formula; system; theory; remark; result
gas-phase formation of SiH2F2 and HF from SiHF3 and H2 by protonolysis; -; ωB97M-V//ωB97X-D3(BJ); this method missed its lab check on activation energies; ΔH‡ (298 K, singlet path, vs. separated reactants) 253.7 kJ mol⁻¹
amorphous In-Zn mixed oxide with a molar In-to-Zn ratio of 5:1; "In atom (bonded to 5 O; 2.87 Å from the defect) at an O vacancy holding two H (charge 0; as two H on metals; the missing O was bonded to 3 In; nearest metals In at 2.0 Å, In at 2.3 Å, In at 2.5 Å, Zn at 2.9 Å and In at 3.4 Å)"; LAK on r2SCAN geometries; "such values missed their lab check, which had only other elements; a learned potential made the glass"; ¹¹⁵In nuclear quadrupole coupling constant (C_Q) 147 MHz
Si(111), with one H on each top Si atom, after 5.2 exchanges per nm² of H for Br; one impact of a neutral 25 eV Ar atom, incident along the normal, aimed at a point 0.1 Å from the highest Si atom, on a line that passes 0.11 Å from H 1.5 Å above the top and 0.10 Å from Si at the top, slab at 0 K; r2SCAN molecular dynamics; one trajectory, not a mean; "maximum depth d_max of Ar below the topmost host atom (negative above it) 0.04 Å; minimum over time of the distance from the projectile to the nearest Br atom 3.04 Å; minimum over time of the distance from the projectile to the nearest H atom 1.26 Å; minimum over time of the distance from the projectile to the nearest Si atom 1.92 Å; maximum recoil energy of any Si target atom 7.71 eV; maximum recoil energy of any H target atom 6.83 eV"
C-type O3Y2; complex of a native O interstitial and a Ge substitutional on Y, charge +1, on the Y site with 6 O at 2.25 to 2.33 Å, atom: Ge with 5 O at 1.82 to 1.99 Å, part of the defect; r2SCAN ΔSCF; such values missed their lab check; "Ge 2p core-level binding energy shift relative to substitutional Ge on the Y site in charge state +1 0.05 eV; initial-state component of the Ge 2p XPS chemical shift, referenced to germanium substituting for yttrium in the +1 charge state 0.14 eV; final-state contribution to the Ge 2p core-level shift relative to Ge on the Y site in charge state +1 -0.09 eV"
unfunctionalized MgO(100); ordered monolayer of the carboxylic acid C5H10O2 (R-COOH → RCOO* + H*, R = butyl, H* on a surface anion), 4.55 × 10¹⁴ molecules/cm², 2 per cell; optB88-vdW on rev-vdW-DF2 geometries; "this kind of calculation missed its lab check; such changes were mostly too negative"; work function shift ΔΦ on coating (vacuum-level step, excluding band bending) 0.80 eV
aqueous-phase rupture of the Sn–O linkage by HCl in a tin-oxo photoresist modeled as the cluster Sn(CH3)(OH)2-OSn(OH)2CH3; explicit solvation by 3 further H2O, 1 mol/L etchant with its constituents already together, a pathway other than the lowest identified, initiated by coordination of the new group to the metal; ωB97M-V/SMD//B3LYP-D4; "this method missed its lab check; the vibrations don't confirm a saddle; the metal has fewer neighbors than in many solids, so may react far more easily than its film; the metal may hold too few waters; ωB97M-V's barriers on metals are below measured ones; forms with a further bridge, which can be much lower, were left out"; Gibbs free energy of activation ΔG‡ at 25 °C for the greatest climb from the reactants or any previously reached minimum 23.6 kJ mol⁻¹
reaction NiH(tmeda)Cl* → Ni(tmeda)Cl* + H* on Ni(111); tmeda: tetramethylethylenediamine; harmonic transition-state theory on RPBE//rev-vdW-DF2; -; "log10(k1/s⁻¹), forward step, T = 200 °C 11.2; log10(k1/s⁻¹), forward step, T = 300 °C 11.5; log10(k1/s⁻¹), forward step, T = 400 °C 11.7; log₁₀(k_−1/s⁻¹), reverse step, per site with θ = 1 for each reacting adsorbate, T = 300 °C 11.4"
clean Mo(110); band of the O-C stretch of CH3 bonded to O (one mode per cell) at the reacting site before the step OMe* + H* → MeOH (earlier: MeOH dissociates at a bond to H), 1.1 nm² supercell; GGA-PBEsol; -; mean bond length ⟨r⟩ of the stretching bonds 1.435 Å